We ran HSE06 hybrid DFT on the (001) surface of CdGa2GeO6 in C2/c (7.9 Å film) (remark: doubtful: it includes the strain energy of another functional's geometry) and found that its surface energy is 1.23 J/m2.
When the (11-20) facet of ScRbTe2 in #166 (t_film = 4.3 Å) is calculated with HSE06 hybrid DFT, the surface energy is 0.22 J/m2.
When the (110) facet of Al3Zn in #123 (t_film = 6.0 Å) is calculated with PET-OMat-S (machine-learned potential), the surface energy is 0.87 J/m2.
When the (101) facet of Ru3TaSi2 in #123 (t_film = 11.1 Å) is calculated with r2SCAN+SOC (remark: doubtful: it includes the strain energy of another functional's geometry), the surface energy is 2.67 J/m2.
When the (010) facet of SnIn5Au3 in #44 (t_film = 13.9 Å) is calculated with r2SCAN+SOC (remark: doubtful: it includes the strain energy of another functional's geometry), the surface energy is 0.69 J/m2.
When the (11-20) facet of Fe2Si in #164 (t_film = 7.8 Å) is calculated with HSE06 hybrid DFT (remark: doubtful: it includes the strain energy of another functional's geometry), the surface energy is 1.41 J/m2.
When the (100) facet of Ir2Ti2Ca in #139 (t_film = 4.2 Å) is calculated with BLYP (remark: doubtful: it includes the strain energy of another functional's geometry), the surface energy is 1.49 J/m2.
When the (100) facet of CoHfSi in #139 (t_film = 5.5 Å) is calculated with mBEEF (remark: doubtful: it includes the strain energy of another functional's geometry), the surface energy is 2.57 J/m2.
When the (11-20) surface of Mg4ZnSe5 in R3m (8.3 Å film) is calculated with r2SCAN meta-GGA, the surface energy is 0.50 J/m2.
We ran DFT-LDA on the (10-10) facet of MoVSi in #189 (t_film = 5.7 Å) (remark: doubtful: it includes the strain energy of another functional's geometry) and found that its surface energy is 2.98 J/m2.
When the (11-20) facet of HfSrP2 in #160 (t_film = 7.6 Å) is calculated with GGA-PBEsol, the surface energy is 1.02 J/m2.
We ran PET-OMat-S (machine-learned potential) on the (100) facet of In2Hg2Sr in #139 (t_film = 6.9 Å) and found that its surface energy is 0.47 J/m2.